Computed values

- TiNiGe (space group Pnma, orthorhombic), CB electrons: HSE06 + SOC largest ratio of power factor to scattering time at 300 K 2.9 ×10¹⁰ W/(m K² s), largest ratio of power factor to scattering time at 600 K 11 ×10¹⁰ W/(m K² s), largest ratio of power factor to scattering time at 900 K 17 ×10¹⁰ W/(m K² s)
- layered antiperovskite Li7O2Br3 (space group I4/mmm, tetragonal), CB electrons: r2SCAN + SOC highest power factor normalised by the relaxation time at 300 K with a Seebeck coefficient of magnitude no less than 100 microvolts per K 2.8 ×10¹⁰ W/(m K² s), highest power factor normalised by the relaxation time at 600 K with a Seebeck coefficient of magnitude no less than 100 microvolts per K 27 ×10¹⁰ W/(m K² s)
- Ba2Ca2BiSbO (space group I4mm, tetragonal), CB electrons: r2SCAN + SOC (remark: The undoped crystal's own electrons and holes change the coefficient by 10 μV/K or more up to 10¹⁸ per cm³ at 600 K and up to 10¹⁹ at 900 K, and the second set's often at heavier doping and lower temperature too. Those values hang on the gap, and on giving electrons and holes the same relaxation time. r2SCAN usually makes a gap too narrow. HSE06 gives these bands a gap of 0.39 eV) largest ratio of power factor to scattering time at 300 K 2.4 ×10¹⁰ W/(m K² s), largest ratio of power factor to scattering time at 600 K 6.5 ×10¹⁰ W/(m K² s), largest ratio of power factor to scattering time at 900 K 11 ×10¹⁰ W/(m K² s)
- Rb2PtCl6 (space group Fm-3m, cubic), CB electrons: HSE06 + SOC largest ratio of power factor to scattering time at 300 K 9.8 ×10¹⁰ W/(m K² s), largest ratio of power factor to scattering time at 600 K 24 ×10¹⁰ W/(m K² s), largest ratio of power factor to scattering time at 900 K 35 ×10¹⁰ W/(m K² s)
- brannerite-type ZnV2O6 (space group C2/m), electrons: r2SCAN + SOC largest ratio of power factor to scattering time at 300 K 25 ×10¹⁰ W/(m K² s), largest ratio of power factor to scattering time at 600 K 41 ×10¹⁰ W/(m K² s), largest ratio of power factor to scattering time at 900 K 48 ×10¹⁰ W/(m K² s)
- ordered Mg0.2Hg0.8Te (space group I-4m2, tetragonal), p-type carriers: HSE06 + SOC largest ratio of power factor to scattering time at 300 K 4.4 ×10¹⁰ W/(m K² s), largest ratio of power factor to scattering time at 600 K 11 ×10¹⁰ W/(m K² s), largest ratio of power factor to scattering time at 900 K 20 ×10¹⁰ W/(m K² s)
- SrZrO3 (space group Cmcm, orthorhombic), CB electrons: r2SCAN + SOC highest power factor normalised by the relaxation time at 300 K with a Seebeck coefficient of magnitude no less than 100 microvolts per K 5.7 ×10¹⁰ W/(m K² s), highest power factor normalised by the relaxation time at 600 K with a Seebeck coefficient of magnitude no less than 100 microvolts per K 32 ×10¹⁰ W/(m K² s)
- Cd2BeO3 (space group Cmc2_1, orthorhombic), p-type carriers: r2SCAN + SOC (remark: The undoped crystal's own electrons and holes change the coefficient by 10 μV/K or more up to 10¹⁸ per cm³ at 900 K, and the second set's often at heavier doping and lower temperature too. Those values hang on the gap, and on giving electrons and holes the same relaxation time. r2SCAN usually makes a gap too narrow. HSE06 gives these bands a gap of 2.15 eV) largest ratio of power factor to scattering time at 300 K 24 ×10¹⁰ W/(m K² s), largest ratio of power factor to scattering time at 600 K 48 ×10¹⁰ W/(m K² s), largest ratio of power factor to scattering time at 900 K 61 ×10¹⁰ W/(m K² s)
- ordered Cd0.2Zn0.8Te0.8Se0.2 (space group Imm2, orthorhombic), p-type carriers: r2SCAN + SOC largest ratio of power factor to scattering time at 300 K 5.7 ×10¹⁰ W/(m K² s), largest ratio of power factor to scattering time at 600 K 15 ×10¹⁰ W/(m K² s), largest ratio of power factor to scattering time at 900 K 26 ×10¹⁰ W/(m K² s)
- Ga2Te2Se (space group Cc, monoclinic), CB electrons: r2SCAN + SOC highest power factor normalised by the relaxation time at 300 K with a Seebeck coefficient of magnitude no less than 100 microvolts per K 21 ×10¹⁰ W/(m K² s)
- Cs3(B12H12)Cl (space group R-3m, rhombohedral), p-type carriers: HSE06 + SOC largest ratio of power factor to scattering time at 300 K 17 ×10¹⁰ W/(m K² s), largest ratio of power factor to scattering time at 600 K 21 ×10¹⁰ W/(m K² s), largest ratio of power factor to scattering time at 900 K 20 ×10¹⁰ W/(m K² s)
- Al3AsTe3 (space group Cm), electrons: r2SCAN + SOC (remark: The undoped crystal's own electrons and holes change the coefficient by 10 μV/K or more up to 10¹⁸ per cm³ at 900 K, and the second set's often at heavier doping and lower temperature too. Those values hang on the gap, and on giving electrons and holes the same relaxation time. r2SCAN usually makes a gap too narrow. HSE06 gives these bands a gap of 1.13 eV) largest ratio of power factor to scattering time at 300 K 9.9 ×10¹⁰ W/(m K² s), largest ratio of power factor to scattering time at 600 K 33 ×10¹⁰ W/(m K² s), largest ratio of power factor to scattering time at 900 K 67 ×10¹⁰ W/(m K² s)
- Tm2CdGe2 (space group P4/mbm, tetragonal), CB electrons: r2SCAN + SOC (remark: The undoped crystal's own electrons and holes change the coefficient by 10 μV/K or more up to 10²¹ per cm³ at 300 K, up to 10²¹ at 600 K and up to 10²¹ at 900 K, and the second set's often at heavier doping and lower temperature too. Those values, of which some even have their sign reversed, hang on the overlap, and on giving electrons and holes the same relaxation time. r2SCAN can close a real gap. In the DFT code and without spin-orbit coupling, HSE06 gives these bands no gap) largest ratio of power factor to scattering time at 300 K 0.0038 ×10¹⁰ W/(m K² s)
- LuOBr (space group P4/nmm, tetragonal), p-type carriers: HSE06 + SOC highest power factor normalised by the relaxation time at 300 K with a Seebeck coefficient of magnitude no less than 100 microvolts per K 8.1 ×10¹⁰ W/(m K² s)
- CsNaTe (space group P4/nmm, tetragonal), CB electrons: r2SCAN + SOC largest ratio of power factor to scattering time at 300 K 4.0 ×10¹⁰ W/(m K² s), largest ratio of power factor to scattering time at 600 K 13 ×10¹⁰ W/(m K² s), largest ratio of power factor to scattering time at 900 K 24 ×10¹⁰ W/(m K² s)
- Ag5ScF8 (space group C2, monoclinic), p-type carriers: r2SCAN + SOC (remark: The undoped crystal's own electrons and holes change the coefficient by 10 μV/K or more up to 10¹⁹ per cm³ at 900 K, and the second set's often at heavier doping and lower temperature too. Those values, of which some even have their sign reversed, hang on the gap, and on giving electrons and holes the same relaxation time. r2SCAN usually makes a gap too narrow. HSE06 gives these bands a gap of 2.71 eV; The holes are so heavy that they may hop rather than move in bands, which the calculation assumes) largest ratio of power factor to scattering time at 300 K 3.2 ×10¹⁰ W/(m K² s), largest ratio of power factor to scattering time at 600 K 3.2 ×10¹⁰ W/(m K² s), largest ratio of power factor to scattering time at 900 K 3.1 ×10¹⁰ W/(m K² s)
- YSc3(BO3)4 (space group P-1, triclinic), p-type carriers: HSE06 + SOC largest ratio of power factor to scattering time at 300 K 21 ×10¹⁰ W/(m K² s), largest ratio of power factor to scattering time at 600 K 30 ×10¹⁰ W/(m K² s), largest ratio of power factor to scattering time at 900 K 31 ×10¹⁰ W/(m K² s)
- ScGaO3 (space group P6_3cm, hexagonal), p-type carriers: HSE06 + SOC largest ratio of power factor to scattering time at 300 K 36 ×10¹⁰ W/(m K² s), largest ratio of power factor to scattering time at 600 K 52 ×10¹⁰ W/(m K² s), largest ratio of power factor to scattering time at 900 K 53 ×10¹⁰ W/(m K² s)
- MgTe (space group F-43m), electrons: r2SCAN + SOC largest ratio of power factor to scattering time at 300 K 9.4 ×10¹⁰ W/(m K² s), largest ratio of power factor to scattering time at 600 K 27 ×10¹⁰ W/(m K² s), largest ratio of power factor to scattering time at 900 K 51 ×10¹⁰ W/(m K² s)
- Zn2ScSbO6 (space group R3, rhombohedral), p-type carriers: HSE06 + SOC largest ratio of power factor to scattering time at 300 K 22 ×10¹⁰ W/(m K² s), largest ratio of power factor to scattering time at 600 K 35 ×10¹⁰ W/(m K² s), largest ratio of power factor to scattering time at 900 K 37 ×10¹⁰ W/(m K² s)
- LaBiOSe2 (space group P4/nmm, tetragonal), CB electrons: HSE06 + SOC largest ratio of power factor to scattering time at 300 K 14 ×10¹⁰ W/(m K² s), largest ratio of power factor to scattering time at 600 K 26 ×10¹⁰ W/(m K² s), largest ratio of power factor to scattering time at 900 K 37 ×10¹⁰ W/(m K² s)
- ZnTiN2 (space group I-42d, tetragonal), CB electrons: r2SCAN + SOC largest ratio of power factor to scattering time at 300 K 3.6 ×10¹⁰ W/(m K² s), largest ratio of power factor to scattering time at 600 K 9.7 ×10¹⁰ W/(m K² s), largest ratio of power factor to scattering time at 900 K 17 ×10¹⁰ W/(m K² s)
- Cd2SnSiAs4 (space group I-42m), holes: r2SCAN + SOC (remark: The undoped crystal's own electrons and holes change the coefficient by 10 μV/K or more up to 10¹⁹ per cm³ at 300 K, up to 10²⁰ at 600 K and up to 10²⁰ at 900 K, and the second set's often at heavier doping and lower temperature too. Those values, of which some even have their sign reversed, hang on the gap, and on giving electrons and holes the same relaxation time. r2SCAN usually makes a gap too narrow) largest ratio of power factor to scattering time at 300 K 16 ×10¹⁰ W/(m K² s), largest ratio of power factor to scattering time at 600 K 46 ×10¹⁰ W/(m K² s), largest ratio of power factor to scattering time at 900 K 70 ×10¹⁰ W/(m K² s)
- BaY2O4 (space group Cmcm, orthorhombic), CB electrons: HSE06 + SOC largest ratio of power factor to scattering time at 300 K 3.7 ×10¹⁰ W/(m K² s), largest ratio of power factor to scattering time at 600 K 10 ×10¹⁰ W/(m K² s), largest ratio of power factor to scattering time at 900 K 18 ×10¹⁰ W/(m K² s)